{"formula": "Hf3ZrSe8", "sg": "I-42m", "xc": "PBEsol", "effective mass of electrons [m_0]": 0.16}
{"formula": "TiSiC2", "sg": "P3m1", "xc": "PBE", "remark": "doubtful", "effective mass of electrons [m_0]": 0.69}
{"formula": "BaPbSn2O6", "sg": "Amm2", "case": "+1% biaxial strain in the (001) plane", "xc": "PBE", "effective mass of electrons [m_0]": 0.22}
{"formula": "sodium hexafluorogallate (Na3GaF6)", "sg": "Fm-3m", "xc": "SCAN", "effective mass of electrons [m_0]": 0.56}
{"formula": "AlBN2", "sg": "P-3m1", "case": "at 6 GPa", "xc": "PBEsol+D3", "effective mass of electrons [m_0]": 0.51}
{"formula": "beta-tridymite silicon(IV) oxide", "sg": "P6_3/mmc", "case": "+1.2% biaxial strain in the (0001) plane", "xc": "AM05", "effective mass of electrons [m_0]": 1.41, "measured": "SiO2 (amorphous): electron mass 0.5 m_e (film, tunnelling effective mass, thermally grown thin oxide, Fowler-Nordheim tunnelling)"}
{"formula": "paraelectric lithium metaniobate", "sg": "R-3c", "xc": "PBEsol", "remark": "doubtful", "effective mass of electrons [m_0]": 0.57}
{"formula": "SrAl2TiO6", "sg": "R32", "case": "at 1.5 GPa", "xc": "GLLB-SC", "remark": "doubtful", "effective mass of electrons [m_0]": 2.69}
{"formula": "Mg2Zn3O5", "sg": "C2/m", "case": "+3% shear strain between [010] and [100]", "xc": "PBE", "effective mass of electrons [m_0]": 0.24}
{"formula": "Al3B5N8", "sg": "Amm2", "case": "at 4 GPa", "xc": "rev-vdW-DF2", "effective mass of electrons [m_0]": 0.57}
{"formula": "InAl2N3", "sg": "Cmc21", "case": "+1.5% uniaxial strain along [001]", "xc": "r²SCAN+rVV10", "effective mass of electrons [m_0]": 0.25}
{"formula": "Sc3GaO6", "sg": "R3", "case": "at 8 GPa", "xc": "LDA", "effective mass of electrons [m_0]": 1.86}
{"formula": "Li8TiO6", "sg": "R-3", "xc": "PBEsol", "remark": "doubtful", "effective mass of electrons [m_0]": 3.68}
{"formula": "CaH2O2", "case": "sheet, on the lattice of CdH2O2", "xc": "MS2", "effective mass of electrons [m_0]": 0.77}
{"formula": "rutile GeO2", "sg": "P42/mnm", "xc": "PBEsol", "effective mass of electrons [m_0]": 0.23}
{"formula": "ScInAlGaO6", "sg": "R3", "xc": "vdW-DF", "effective mass of electrons [m_0]": 0.36}